Simulation summary

Cesium-site barium ($\mathrm{Ba_{Cs}}$) in Cs$_2$NaCeCl$_6$ (space group Fm-3m) (1 out of 8) was studied in PBEsol+SOC (remark: doubtful: the moment doesn't fit the electron count, so bands are partly filled on this k-mesh), where its total spin moment per cell equals 4.797 μB, its largest local spin magnetic moment μ$_{spin}$ equals 1.142 μB and its maximum absolute site-resolved orbital moment m$_{orb}$ equals 0.986 μB.
A (100) film of YPd2Ga (about 7 Å thick) was studied in HISS, where its computed energy gap equals 0.00 eV.
the UAs$_2$ (100) surface (space group P4/nmm) (slab thickness = 3.9 Å) was studied in LDA (remark: doubtful: it includes the strain energy of another functional's geometry), where its surface energy γ equals 1.28 J m-2.
Within PBEsol, Zr$_5$Mo (space group P4/mmm) (remark: without LO-TO splitting) is found to have an ω$_{max}$(Γ) of 192 cm^-1.